Sn3Pb5O12 in P1, triclinic, -0.5% isotropic strain within the (001) plane by DFT-r2SCAN → lowest optical phonon at the zone centre (negative if imaginary) 45.37 cm⁻¹